Computed values

Q: What does HSE06 give for a neutral Sc interstitial in ScAg8 (I4/mmm) (27-atom cell)?
A: The electronic density of states near the Fermi level (within about 0.4 eV) is 0.389 states/eV per atom.

Task: estimate the AM05 result for the (110) face of Ti-Au-Al compound TiAuAl (I4mm) (8.3 Å thick).
Answer: WF 4.1 eV

Q: What does DD-RSH-CAM give for Ga3In2P3S3 (Pm)?
A: The computed max. energy gap near E_F is 2.415 eV and the computed gap between the highest occupied and lowest unoccupied levels is 2.415 eV.

Q: What does rev-vdW-DF2 give for PtSn2S4Se2 (Cm)?
A: The cell volume per atom is 23 Å³ per atom.

Task: estimate the HSE06 result for a neutral missing Pb atom (next to 6 Se) in Pb4SSe2Te (R3m) (supercell size: 32 atoms).
Answer: computed max. energy gap near E_F 0.873 eV and computed gap between the highest occupied and lowest unoccupied levels 0.000 eV

Task: estimate the PBEsol result for the (11-20) surface of RbSnInCl6 (P312) (10.6 Å film).
Answer: electron affinity 3.7 eV

Q: What does PET-MAD-S 1.6 (machine-learned potential) give for a neutral missing In atom (9-fold site) in sodium indium antimonide (NaInSb) (P1) (36-atom cell, μ_i = μ_i(pure element)) (remark: doubtful)?
A: The formation energy is 1.3 eV.

Task: estimate the PBEsol result for the (10-10) face of niobium molybdenum silicide (NbMoSi) (P-62m) (17.9 Å thick).
Answer: surface energy γ 3.0 J/m^2

Task: estimate the PBEsol result for the (010) face of calcium lanthanum zirconium oxide (CaLa2ZrO6) (P21/c) (12.0 Å thick).
Answer: IP 5.4 eV

Q: What does PBEsol give for the Zr-Ir-Ga compound ZrIrGa2 (Cmcm)?
A: The electronic density of states near the Fermi level (within about 0.4 eV) is 0.452 states/eV per atom.

Task: estimate the r2SCAN result for substitutional Bi on the Ge site in Ge2SnTe4 (P-1) (substitution level 1/10).
Answer: substitution energy E_sub -0.4 eV

Task: estimate the PBEsol result for substitutional Lu on the Y site in Mg-Y-Pd compound Mg3YPd4 (P4/mmm) (substitution level 1/4).
Answer: electronic density of states near the Fermi level (within about 0.4 eV) 0.395 states/eV per atom

Q: What does PBEsol give for a (100)-oriented Ga2BN2P surface (Imm2) (8.0 Å thick)?
A: The IP is 5.4 eV.

Q: What does LDA give for the (001) face of Ca-Ni compound Ca2Ni (Cmcm) (6.0 Å thick)?
A: The electronic density of states near the Fermi level (within about 0.2 eV) is 0.662 states/eV per atom.

Task: estimate the TM result for a (001)-oriented FePSe surface (P21/c) (10.6 Å thick).
Answer: electron affinity 5.0 eV

Q: What does HSE06 give for the (10-10) surface of Al3AsSb2 (P63mc) (11.0 Å film)?
A: The computed minimum direct energy gap is 1.336 eV.

Q: What does HSE06 give for substitutional Ge on the O site (site 3 of 5) in monoclinic Y2O3 (C2/m) (substitution level 1/27)?
A: The computed max. energy gap near E_F is 2.205 eV, the computed gap between the highest occupied and lowest unoccupied levels is 1.311 eV, the total magnetic moment per cell is 2 Bohr magnetons and the maximum local spin moment is 0.754 Bohr magnetons.
In the lab, undoped Y2O3 (Ia-3) shows a band gap of 5.5 eV.

Q: What does PBEsol give for the (11-20) face of lanthanum zinc silicide (LaZnSi) (P-6m2) (10.4 Å thick)?
A: The WF is 3.6 eV.

Task: estimate the optB88-vdW result for substitutional Br on the Te site in platinum bismuth telluride (Pt2Bi3Te) (P-3) (substitution level 1/6) (remark: doubtful: it includes the strain energy of another functional's geometry).
Answer: substitution energy E_sub 0.2 eV

Task: estimate the rVV10 result for substitutional Br on the Te site in zirconium telluride (Zr3Te2) (I4/mmm) (substitution level 1/10).
Answer: electronic density of states near the Fermi level (within about 0.4 eV) 0.737 states/eV per atom

Task: estimate the SG4 result for a neutral missing Ru atom in Sc-Ru-Ir compound Sc4RuIr3 (I4/mmm) (32-atom cell, μ_i = μ_i(pure element)) (remark: doubtful: it includes the strain energy of another functional's geometry).
Answer: formation energy 1.3 eV

Task: estimate the GAM result for silver niobium selenide (AgNbSe3) (Cmcm) (remark: doubtful: it includes the strain energy of another functional's geometry).
Answer: ΔH_f -0.2 eV/atom

Task: estimate the PET-OMat-S (machine-learned potential) result for Ba2Mg4SbAsBi2 (Cm).
Answer: Voigt–Reuss–Hill shear modulus 22.07 GPa, Young's modulus (Voigt–Reuss–Hill average) 55.11 GPa, highest Γ-point phonon frequency of the simulation cell 253.2 cm-1, alloy formation enthalpy from the P3m1 parent compounds BaMg2SbBi and BaMg2AsBi 2.776 meV atom⁻¹, Poisson's ratio (Voigt–Reuss–Hill average) 0.248 and polycrystalline longitudinal sound velocity 3.627 km/s

Task: estimate the PBEsol result for substitutional Cd on the Mo site (4-fold site) in β′-MoO3 (substitution level 1/8).
Answer: a 7.530 Å, b 7.729 Å, cell length c 10.94 Å, mean dopant-site bond length (CN = 4) 2.137 Å and volume change per atom 4.952 %

Task: estimate the DD-r2SCANH result for neutral antisite Tl on the Ba sublattice in barium thallium niobium oxide (Ba2TlNbO6) (R-3) (supercell size: 30 atoms) (remark: doubtful).
Answer: computed max. energy gap near E_F 1.301 eV

Task: estimate the revPBE0 result for Br substituting for S (site 2 of 3) in Li3PS4 (Pmn21) (1 in 16).
Answer: computed max. energy gap near E_F 2.452 eV, computed gap between the highest occupied and lowest unoccupied levels 2.452 eV, total magnetic moment per cell 1 Bohr magnetons and maximum local spin moment 0.283 Bohr magnetons

Task: estimate the PBEsol result for a film, in (111) orientation, of francium tungsten bromide (Fr2WBr6) (approximately 12 Å thick, indexed in the unit cell of the ordered structure).
Answer: a 7.557 Å, mean NN distance 2.791 Å and thickness t measured between outermost atomic centres 9.082 Å

Task: estimate the rev-vdW-DF2 result for the (010) face of magnesium niobium oxide (Mg2Nb2O7) (C2/m) (13.1 Å thick) (remark: doubtful: it includes the strain energy of another functional's geometry).
Answer: surface energy γ 0.8 J/m^2

Task: estimate the HSE12s result for a neutral missing Bi atom (site 2 of 2) in Bi4La8SbTe3 (R-3m) (supercell size: 32 atoms).
Answer: electronic density of states near the Fermi level (within about 0.4 eV) 0.406 states/eV per atom

Q: What does GAM give for the (110) surface of Cu2Al5 (I4/mmm) (9.9 Å film)?
A: The electronic density of states near the Fermi level (within about 0.2 eV) is 0.392 states/eV per atom.

Task: estimate the r2SCAN result for substitutional Si on the Ga site in Sr3Ga3Ge2TaO14 (P321) (substitution level 1/6).
Answer: a 8.355 Å, cell length c 5.157 Å, mean dopant-site bond length (CN = 4) 1.648 Å and volume change per atom -0.290 %

Task: estimate the DSH result for substitutional As on the Mg site in akimotoite (MgSiO3) (R-3) (substitution level 1/8).
Answer: computed max. energy gap near E_F 4.170 eV, computed gap between the highest occupied and lowest unoccupied levels 0.000 eV, total magnetic moment per cell 1 Bohr magnetons and maximum local spin moment 0.414 Bohr magnetons
Experiment gives undoped MgSiO3 (enstatite, Pbca) a band gap of 8.8 eV (300 K, normal-incidence specular reflectance).